Computed values

harmonic transition-state theory on r2SCAN+rVV10//rev-vdW-DF2 predicts that the reaction CH3C(CH3)C(CH3)CH3* → CH3C(CH2)C(CH3)CH3* + H* on Al-terminated RuAl(100) (remark: the same calculation in rev-vdW-DF2 missed its lab check on barriers) has a log10 of the rate constant of the forward reaction in s⁻¹ at 200 °C of 2.7, a log10 of the rate constant of the forward reaction in s⁻¹ at 300 °C of 4.5, a log10 of the rate constant of the forward reaction in s⁻¹ at 400 °C of 5.7, a lg(k<sub>rev</sub>/s⁻¹) at 300 °C, site-normalised, unit coverages of 0.1 and a log10 of the fraction of gas-phase collisions with the surface that lead to reaction at 300 °C of -10.6.
DFT (LDA) gives Y-substituted polar orthorhombic ZrO<sub>2</sub> with Y on 6.25% of cation sites and 1.56% of the O sites vacant to compensate it ((001) film at -2% biaxial strain, one quasi-random Zr30Y2O63 cell, uniform polarization reversal with the polar and spacer layers swapping roles) (remark: the same calculation in r2SCAN+rVV10 missed its lab check; real films switch at far lower fields) an E<sub>c</sub> (intrinsic, max. path slope, forward) of 10.8 MV/cm and a backward-switching intrinsic E<sub>c</sub>, from the steepest gradient of the energy–polarization path of 8.8 MV/cm.
r2SCAN+rVV10 gives one Ar atom in PSG with a cation fraction P/(P + Si) of 1/9 (model Si<sub>32</sub>P<sub>4</sub>O<sub>74</sub>) (at one cell's bottleneck, in a ring of 9 Si and 9 O atoms, centred 1.56 Å from the nearest atom of the undisturbed glass, closest contact Ar to O 2.63 Å, at the transition state) (remark: the glass is a bond-switching model) a Bader atomic charge Q(Ar) of -0.01 e, a largest single-atom displacement of the glass network of 1.23 Å and a strain energy E<sub>strain</sub> of the host glass of 1.02 eV.
HSE06 on r2SCAN geometries predicts that an In atom (bonded to 6 O at 2.12 to 2.44 Å) in non-crystalline In–Ga–Zn oxide with [In]:[Ga]:[Zn] = 5:1:3 (defect-free, quenched sample 2) (remark: such values missed their lab check, which had only other elements; a learned potential made the glass) has an indium-115 quadrupolar coupling C_Q of -190 MHz.
BEEF-vdW on rev-vdW-DF2 geometries predicts that an ordered monolayer of the thiol C12H26S (R-SH → RS* + H*, R = dodecyl, H* on a surface anion) on bare rutile TiO2(110) (remark: not checked against measurements; sensitive to the slab's thickness; a small difference, which magnifies errors; at one density or more, not every molecule is bonded to the surface; at one density or more, protons moved, so the layer isn't quite the equation's product) has a ΔE per added molecule (3.49 → 5.23 molecules/nm², ΔE < 0 favorable) of -0.8 eV.
ωB97X-D3(BJ) predicts that gaseous TiCp(OH)3 (name: (cyclopentadienyl)trihydroxotitanium) has a minimum O-Ti-O angle of 102 deg and a θ<sub>max</sub>(O–Ti–O) of 105 deg.
RPBE gives pseudomorphic Zn on Au(110) (remark: the same calculation in r2SCAN+rVV10 missed its lab check on wetting; two layers have merged into one denser, buckled layer) a layer-resolved formation energy per atom, ML 3, relative to unstrained bulk metal of -0.18 eV and an energy to add 2 monolayers together from the unstrained bulk metal, per cell with one atom in each of -0.23 eV.
r2SCAN on r2SCAN+rVV10 geometries predicts that one He atom in hydrogenated amorphous silicon carbonitride (SiCN:H) with 39% H (modelled as Si36N22C28H54) (at one cell's bottleneck, centred 1.88 Å from the nearest atom of the undisturbed glass, closest contact He to H 2.17 Å) (remark: not checked against measurements; the glass is a bond-switching model) has a permeation barrier (highest point on the lowest-barrier path through the glass, relative to the free gas) of 0.16 eV and a diffusion activation energy E<sub>D</sub> (maximum along the most favourable pathway through the glass, measured from the most stable site) of 0.15 eV.